DFT results

r2SCAN + SOC predicts that Co₂IrPd (R3̄m) has a magnetic anisotropy constant K of 1.90 MJ/m³, a magnetocrystalline anisotropy energy of 0.31 meV per magnetic atom, a μ₀H_a of 4.4 T, a κ (magnetic hardness) of 1.42 and a theoretical limit of the magnetic energy product (BH)_max of 235 kJ/m³.
r2SCAN + SOC predicts that V₂PdN (Pmmn) has a magnetic anisotropy constant K of 0.13 MJ/m³ and a magnetocrystalline anisotropy energy of 0.038 meV per magnetic atom.
r2SCAN + SOC gives Y₃HfFe₈ (R3m) a magnetic anisotropy constant K of 0.22 MJ/m³, a magnetocrystalline anisotropy energy of 0.034 meV per magnetic atom, a μ₀H_a of 0.66 T and a κ (magnetic hardness) of 0.62.
r2SCAN + SOC predicts that VNi5Al4 (P4/mmm) has a magnetic anisotropy constant K of -0.18 MJ/m³ and a magnetocrystalline anisotropy energy of -0.14 meV per magnetic atom.